Computed values

MnRhTi4 [P4/mmm] by DFT-r2SCAN → spectral reflectance R(λ) at 450 nm 52 %, spectral reflectance R(λ) at 550 nm 57 %, spectral reflectance R(λ) at 633 nm 59 %, spectral reflectance R(λ) at 650 nm 59 %
BaRh2Zn5 [Immm] by DFT-r2SCAN → spectral reflectance R(λ) at 450 nm 55 %, spectral reflectance R(λ) at 550 nm 58 %, spectral reflectance R(λ) at 633 nm 64 %, spectral reflectance R(λ) at 650 nm 64 %
Al16Ni3Y4 [P4/mmm] by DFT-r2SCAN → spectral reflectance R(λ) at 450 nm 57 %, spectral reflectance R(λ) at 550 nm 57 %, spectral reflectance R(λ) at 633 nm 55 %, spectral reflectance R(λ) at 650 nm 56 %
Cu2AgZn2 [C2/m] by DFT-r2SCAN → spectral reflectance R(λ) at 450 nm 51 %, spectral reflectance R(λ) at 550 nm 76 %, spectral reflectance R(λ) at 633 nm 91 %, spectral reflectance R(λ) at 650 nm 92 %
Mg8PdPt2 [Immm] by DFT-r2SCAN → spectral reflectance R(λ) at 450 nm 58 %, spectral reflectance R(λ) at 550 nm 60 %, spectral reflectance R(λ) at 633 nm 76 %, spectral reflectance R(λ) at 650 nm 78 %
Ca2PtSrY [P4/mmm] by DFT-r2SCAN → spectral reflectance R(λ) at 450 nm 55 %, spectral reflectance R(λ) at 550 nm 59 %, spectral reflectance R(λ) at 633 nm 58 %, spectral reflectance R(λ) at 650 nm 57 %
AlB8Hf3 [P6/mmm] by DFT-r2SCAN → spectral reflectance R(λ) at 450 nm 50 %, spectral reflectance R(λ) at 550 nm 49 %, spectral reflectance R(λ) at 633 nm 50 %, spectral reflectance R(λ) at 650 nm 51 %
Bi3Te [Pmm2] by r²SCAN+rVV10 → spectral reflectance R(λ) at 450 nm 88 %, spectral reflectance R(λ) at 550 nm 87 %, spectral reflectance R(λ) at 633 nm 89 %, spectral reflectance R(λ) at 650 nm 90 %
Ba6GaZn5 [Cmmm] by DFT-r2SCAN → spectral reflectance R(λ) at 450 nm 66 %, spectral reflectance R(λ) at 550 nm 62 %, spectral reflectance R(λ) at 633 nm 58 %, spectral reflectance R(λ) at 650 nm 57 %
Ca2Cu3Ga4Rh [P-4m2] by DFT-r2SCAN → spectral reflectance R(λ) at 450 nm 60 %, spectral reflectance R(λ) at 550 nm 68 %, spectral reflectance R(λ) at 633 nm 73 %, spectral reflectance R(λ) at 650 nm 73 %
RuTa3 [Immm] by DFT-r2SCAN → spectral reflectance R(λ) at 450 nm 61 %, spectral reflectance R(λ) at 550 nm 61 %, spectral reflectance R(λ) at 633 nm 61 %, spectral reflectance R(λ) at 650 nm 61 %
PSc4Se2Si [P2/m] by DFT-r2SCAN → spectral reflectance R(λ) at 450 nm 34 %, spectral reflectance R(λ) at 550 nm 38 %, spectral reflectance R(λ) at 633 nm 41 %, spectral reflectance R(λ) at 650 nm 41 %